Calculated properties

With DFT-r2SCAN, we obtain for CoMnSb in #225 a square root of the per-axis mean-square displacement (MSD) of Mn at 0 K of 0.045 Å, a square root of the per-axis mean-square displacement (MSD) of Co at 0 K of 0.039 Å and a square root of the per-axis mean-square displacement (MSD) of Sb at 0 K of 0.034 Å.
Calculations on Ba2CaGa2As4 in C2/m with r2SCAN+rVV10 yield a square root of the per-axis mean-square displacement (MSD) of Ba at 0 K of 0.042 Å, a square root of the per-axis mean-square displacement (MSD) of Ca at 0 K of 0.052 Å, a square root of the per-axis mean-square displacement (MSD) of Ga at 0 K of 0.045 Å and a square root of the per-axis mean-square displacement (MSD) of As at 0 K of 0.044 Å.
Calculations on Se2SiSr2Te2 in #11 with r2SCAN+rVV10 yield a square root of the per-axis mean-square displacement (MSD) of Sr at 0 K of 0.049 Å, a square root of the per-axis mean-square displacement (MSD) of Si at 0 K of 0.050 Å, a square root of the per-axis mean-square displacement (MSD) of Te at 0 K of 0.046 Å and a square root of the per-axis mean-square displacement (MSD) of Se at 0 K of 0.046 Å.
With r2SCAN+U, we obtain for MgWF6 in R-3 a square root of the per-axis mean-square displacement (MSD) of Mg at 0 K of 0.052 Å, a square root of the per-axis mean-square displacement (MSD) of W at 0 K of 0.032 Å and a square root of the per-axis mean-square displacement (MSD) of F at 0 K of 0.068 Å.
Calculations on BaAg2Ge2 in I4/mmm with DFT-r2SCAN yield a square root of the per-axis mean-square displacement (MSD) of Ba at 0 K of 0.038 Å, a square root of the per-axis mean-square displacement (MSD) of Ag at 0 K of 0.047 Å and a square root of the per-axis mean-square displacement (MSD) of Ge at 0 K of 0.045 Å.
With DFT-r2SCAN, we obtain for HLa2NTe in #119 a square root of the per-axis mean-square displacement (MSD) of La at 0 K of 0.035 Å, a square root of the per-axis mean-square displacement (MSD) of N at 0 K of 0.060 Å, a square root of the per-axis mean-square displacement (MSD) of H at 0 K of 0.135 Å and a square root of the per-axis mean-square displacement (MSD) of Te at 0 K of 0.040 Å.
With DFT-r2SCAN, we obtain for Li3AmSb2 in P-3m1 a square root of the per-axis mean-square displacement (MSD) of Li at 0 K of 0.097 Å, a square root of the per-axis mean-square displacement (MSD) of Am at 0 K of 0.033 Å and a square root of the per-axis mean-square displacement (MSD) of Sb at 0 K of 0.040 Å.
Calculations on Ba5CrN5 in #12 with r2SCAN+rVV10 yield a square root of the per-axis mean-square displacement (MSD) of Ba at 0 K of 0.039 Å, a square root of the per-axis mean-square displacement (MSD) of Cr at 0 K of 0.038 Å and a square root of the per-axis mean-square displacement (MSD) of N at 0 K of 0.065 Å.
Calculations on CaO6TaW in #102 with r2SCAN+U yield a square root of the per-axis mean-square displacement (MSD) of Ca at 0 K of 0.046 Å, a square root of the per-axis mean-square displacement (MSD) of Ta at 0 K of 0.028 Å, a square root of the per-axis mean-square displacement (MSD) of W at 0 K of 0.026 Å and a square root of the per-axis mean-square displacement (MSD) of O at 0 K of 0.056 Å.
Calculations on Sr3Al2Ge2 in Immm with DFT-r2SCAN yield a square root of the per-axis mean-square displacement (MSD) of Sr at 0 K of 0.045 Å, a square root of the per-axis mean-square displacement (MSD) of Al at 0 K of 0.056 Å and a square root of the per-axis mean-square displacement (MSD) of Ge at 0 K of 0.046 Å.
Calculations on NbO in Pm-3m with DFT-r2SCAN yield a square root of the per-axis mean-square displacement (MSD) of Nb at 0 K of 0.032 Å and a square root of the per-axis mean-square displacement (MSD) of O at 0 K of 0.051 Å.
Calculations on O6PtSrTe in #149 with DFT-r2SCAN yield a square root of the per-axis mean-square displacement (MSD) of Sr at 0 K of 0.040 Å, a square root of the per-axis mean-square displacement (MSD) of Pt at 0 K of 0.027 Å, a square root of the per-axis mean-square displacement (MSD) of Te at 0 K of 0.029 Å and a square root of the per-axis mean-square displacement (MSD) of O at 0 K of 0.055 Å.
Calculations on Ba2Ge2MnO7 in #113 with r2SCAN+U yield a square root of the per-axis mean-square displacement (MSD) of Ba at 0 K of 0.039 Å, a square root of the per-axis mean-square displacement (MSD) of Mn at 0 K of 0.046 Å, a square root of the per-axis mean-square displacement (MSD) of Ge at 0 K of 0.038 Å and a square root of the per-axis mean-square displacement (MSD) of O at 0 K of 0.063 Å.
With DFT-r2SCAN, we obtain for Ca3Ga2P4 in Pnnm a square root of the per-axis mean-square displacement (MSD) of Ca at 0 K of 0.053 Å, a square root of the per-axis mean-square displacement (MSD) of Ga at 0 K of 0.043 Å and a square root of the per-axis mean-square displacement (MSD) of P at 0 K of 0.051 Å.
Calculations on AgSTeY in #166 with r2SCAN+rVV10 yield a square root of the per-axis mean-square displacement (MSD) of Ag at 0 K of 0.051 Å, a square root of the per-axis mean-square displacement (MSD) of Y at 0 K of 0.042 Å, a square root of the per-axis mean-square displacement (MSD) of Te at 0 K of 0.040 Å and a square root of the per-axis mean-square displacement (MSD) of S at 0 K of 0.051 Å.
With DFT-r2SCAN, we obtain for MgS3Zn2 in #44 a square root of the per-axis mean-square displacement (MSD) of Mg at 0 K of 0.059 Å, a square root of the per-axis mean-square displacement (MSD) of Zn at 0 K of 0.048 Å and a square root of the per-axis mean-square displacement (MSD) of S at 0 K of 0.051 Å.
With DFT-r2SCAN, we obtain for Rb2SrP2O7 in C2/c a square root of the per-axis mean-square displacement (MSD) of Rb at 0 K of 0.053 Å, a square root of the per-axis mean-square displacement (MSD) of Sr at 0 K of 0.041 Å, a square root of the per-axis mean-square displacement (MSD) of P at 0 K of 0.044 Å and a square root of the per-axis mean-square displacement (MSD) of O at 0 K of 0.067 Å.
Calculations on TbFe2B2 in I4/mmm with DFT-r2SCAN yield a square root of the per-axis mean-square displacement (MSD) of Tb at 0 K of 0.032 Å, a square root of the per-axis mean-square displacement (MSD) of Fe at 0 K of 0.038 Å and a square root of the per-axis mean-square displacement (MSD) of B at 0 K of 0.063 Å.
Calculations on Pr4O4Se3 in Amm2 with DFT-r2SCAN yield a square root of the per-axis mean-square displacement (MSD) of Pr at 0 K of 0.033 Å, a square root of the per-axis mean-square displacement (MSD) of O at 0 K of 0.055 Å and a square root of the per-axis mean-square displacement (MSD) of Se at 0 K of 0.045 Å.
With DFT-r2SCAN, we obtain for Cu2Y in #74 a square root of the per-axis mean-square displacement (MSD) of Y at 0 K of 0.043 Å and a square root of the per-axis mean-square displacement (MSD) of Cu at 0 K of 0.048 Å.
Calculations on Ge2W in #62 with DFT-r2SCAN yield a square root of the per-axis mean-square displacement (MSD) of W at 0 K of 0.025 Å and a square root of the per-axis mean-square displacement (MSD) of Ge at 0 K of 0.036 Å.
Calculations on Br2Cl4PtTl2 in #139 with r2SCAN+rVV10 yield a square root of the per-axis mean-square displacement (MSD) of Tl at 0 K of 0.051 Å, a square root of the per-axis mean-square displacement (MSD) of Pt at 0 K of 0.033 Å, a square root of the per-axis mean-square displacement (MSD) of Br at 0 K of 0.052 Å and a square root of the per-axis mean-square displacement (MSD) of Cl at 0 K of 0.064 Å.
Calculations on CCsNSe in #62 with r2SCAN+rVV10 yield a square root of the per-axis mean-square displacement (MSD) of Cs at 0 K of 0.052 Å, a square root of the per-axis mean-square displacement (MSD) of C at 0 K of 0.071 Å, a square root of the per-axis mean-square displacement (MSD) of N at 0 K of 0.084 Å and a square root of the per-axis mean-square displacement (MSD) of Se at 0 K of 0.060 Å.
Calculations on AgCrF2Te in #123 with DFT-r2SCAN yield a square root of the per-axis mean-square displacement (MSD) of Ag at 0 K of 0.050 Å, a square root of the per-axis mean-square displacement (MSD) of Cr at 0 K of 0.042 Å, a square root of the per-axis mean-square displacement (MSD) of Te at 0 K of 0.041 Å and a square root of the per-axis mean-square displacement (MSD) of F at 0 K of 0.068 Å.
Calculations on Sb2V3 in #12 with DFT-r2SCAN yield a square root of the per-axis mean-square displacement (MSD) of V at 0 K of 0.042 Å and a square root of the per-axis mean-square displacement (MSD) of Sb at 0 K of 0.035 Å.
With DFT-r2SCAN, we obtain for B6GdH24K3 in #14 a square root of the per-axis mean-square displacement (MSD) of K at 0 K of 0.077 Å, a square root of the per-axis mean-square displacement (MSD) of Gd at 0 K of 0.043 Å, a square root of the per-axis mean-square displacement (MSD) of B at 0 K of 0.086 Å and a square root of the per-axis mean-square displacement (MSD) of H at 0 K of 0.168 Å.
With r2SCAN+rVV10, we obtain for zero-dimensional perovskite Br6Cs4Pb in #167 a square root of the per-axis mean-square displacement (MSD) of Cs at 0 K of 0.053 Å, a square root of the per-axis mean-square displacement (MSD) of Pb at 0 K of 0.041 Å and a square root of the per-axis mean-square displacement (MSD) of Br at 0 K of 0.058 Å.
With DFT-r2SCAN, we obtain for kappa-Al2O3 a square root of the per-axis mean-square displacement (MSD) of Al at 0 K of 0.042 Å and a square root of the per-axis mean-square displacement (MSD) of O at 0 K of 0.049 Å.
With DFT-r2SCAN, we obtain for Ca4OP2 in #139 a square root of the per-axis mean-square displacement (MSD) of Ca at 0 K of 0.055 Å, a square root of the per-axis mean-square displacement (MSD) of P at 0 K of 0.055 Å and a square root of the per-axis mean-square displacement (MSD) of O at 0 K of 0.064 Å.
Calculations on F6HfLi2 in #162 with DFT-r2SCAN yield a square root of the per-axis mean-square displacement (MSD) of Li at 0 K of 0.087 Å, a square root of the per-axis mean-square displacement (MSD) of Hf at 0 K of 0.031 Å and a square root of the per-axis mean-square displacement (MSD) of F at 0 K of 0.062 Å.
With r2SCAN+rVV10, we obtain for Br2Ca2CuO2 in #139 a square root of the per-axis mean-square displacement (MSD) of Ca at 0 K of 0.051 Å, a square root of the per-axis mean-square displacement (MSD) of Cu at 0 K of 0.039 Å, a square root of the per-axis mean-square displacement (MSD) of O at 0 K of 0.060 Å and a square root of the per-axis mean-square displacement (MSD) of Br at 0 K of 0.048 Å.
Calculations on monoclinic LiO2Y in #14 with DFT-r2SCAN yield a square root of the per-axis mean-square displacement (MSD) of Li at 0 K of 0.089 Å, a square root of the per-axis mean-square displacement (MSD) of Y at 0 K of 0.035 Å and a square root of the per-axis mean-square displacement (MSD) of O at 0 K of 0.057 Å.